First-principles data

## Si, doped with 10^19.6 cm⁻³ Ga, grown at 1200 °C with 10^0 bar of hydrogen
VASP (PBEsol) results
base-10 logarithm of the hole concentration per cm³: 19.60
acceptor ionization energy: 0.0362 eV
dopant supersaturation: -0.274 eV

## rhombohedral LiS2Y in R-3m, no. 166
r²SCAN+rVV10 results
crystal density: 3.30 g/cm^3
energy above the convex hull of competing phases: -54 meV/atom
E_coh: 5.16 eV atom⁻¹

## ErNi2Si2 in P4/nmm, (112) surface
RPBE results
energy of hydrogen adsorption with the revised Perdew–Burke–Ernzerhof (RPBE) functional: -0.39 eV
energy of nitrogen adsorption with the revised Perdew–Burke–Ernzerhof (RPBE) functional: -0.31 eV
ΔE_H* − ΔE_N* (RPBE): -0.08 eV

## trigonal Cu2PbS4Si in P3121, no. 152, (0001) face, against: CdTe
r²SCAN+rVV10 results
semilocal ionization energy: 4.66 eV
EA (semi-local DFT): 3.13 eV

## tetragonal CuGa3Pr in I4mm, no. 107
r2SCAN results
E_f: -0.59 eV atom⁻¹

## cubic CoCuSnTi in F-43m, no. 216
HSE06 results
calculated electronic band gap: 0.00 eV

## orthorhombic CaGe3Th in Immm, no. 71
PBEsol results
E_f: -0.68 eV atom⁻¹

## cubic FeOsSiTi in F-43m, no. 216, (331) face, spin-restricted
r2SCAN results
remark: may be polar
surface energy γ: 3.09 J m-2